Simulation summary

When Cs2Hg2Br2I3Cl in Pm is calculated with r2SCAN, the formation energy from the elements is -1.20 eV per atom.
When Ti2NbPd in #123 is calculated with r²SCAN+SOC (remark: doubtful: it includes the strain energy of another functional's geometry), the formation energy from the elements is -0.33 eV per atom.